{"formula": "Ge₃Ir₂S₃ (022̄1)", "sg": "R3̄, rhombohedral", "xc": "r2SCAN+rVV10", "γ_surf [J/m^2]": 1.21}